PbSi8C (R3m) | GFN1-xTB (tight binding) | lowest optical phonon at the zone centre (negative if imaginary) -46.28 cm⁻¹
lutetium sulfide (LuS2) (P21/c) | r2SCAN-L | volume 19 Å³ per atom
C6H10Cl4N4Ni (P-1), on the lattice of C6H10Cl4N4Pt | RS-DDH | calculated band gap 5.5 eV
Ir2Se3 (iridium(III) selenide) (R-3m) | DFT-LDA | density of states within about 0.2 eV of the Fermi level 0.754 states/eV per atom